First-principles data

alpha-NaAlO2 (R-3m), neutral Al vacancy, under +1.2% of biaxial strain in the (0001) plane (on the ordered crystal's own axes), 28-atom cell, from the pure elements by RPBE (remark: doubtful: it includes the strain energy of another functional's geometry) → defect formation energy 10.8 eV
MoTaS2Se2 (P-6m2, #187), point defect Ta(Mo)⁰, 24-atom cell, chemical potentials of the pure elements by PET-OMat-S (machine-learned potential) (remark: doubtful: it includes the strain energy of another functional's geometry) → defect formation energy -0.2 eV
YAl3O6 (R3, #146), point defect Vac(Y)⁰, 40-atom cell, chemical potentials of the pure elements by MACE-MPA-0+D3(BJ) (machine-learned potential) → defect formation energy 12.0 eV
alpha-Ti, point defect B(i)⁰, 36-atom cell, chemical potentials of the pure elements by DFT (PBE) → defect formation energy -0.3 eV
AlBNP (P-6m2), neutral P vacancy, under +1.5% of biaxial strain in the (0001) plane (on the ordered crystal's own axes), 48-atom cell, from the pure elements by MACE-MPA-0 (machine-learned potential) (remark: doubtful: it includes the strain energy of another functional's geometry) → defect formation energy 5.2 eV
TiCoGe (P31m), neutral N interstitial, 27-atom cell, from the pure elements by MACE-MPA-0 (machine-learned potential) → defect formation energy 0.7 eV
Ba2TiO4 (I4/mmm), neutral Ba interstitial, 35-atom cell, from the pure elements by AM05 (remark: doubtful: it includes the strain energy of another functional's geometry) → defect formation energy 4.8 eV
Pt2HgSe3 (P-3m1, #164), point defect Vac(Se)⁰, 36-atom cell, chemical potentials of the pure elements by DFT (r2SCAN) (remark: doubtful: it includes the strain energy of another functional's geometry) → defect formation energy 2.5 eV
W2SSe3 (P3m1, #156), point defect Vac(Se)⁰ (site 1 of 3), 24-atom cell, chemical potentials of the pure elements by SevenNet-l3i5 (machine-learned potential) (remark: doubtful: it includes the strain energy of another functional's geometry) → defect formation energy 2.3 eV
rhombohedral LaCrO3, point defect Vac(Cr)⁰, 30-atom cell, chemical potentials of the pure elements by DFT (PBE) → defect formation energy 3.9 eV
CoSbS (P213, #198), point defect Vac(Co)⁰, 24-atom cell, chemical potentials of the pure elements by LAK (remark: doubtful: it includes the strain energy of another functional's geometry) → defect formation energy 2.1 eV
TaWC (P3m1, #156), point defect W(Ta)⁰, 27-atom cell, chemical potentials of the pure elements by PET-OMat-S (machine-learned potential) → defect formation energy 1.0 eV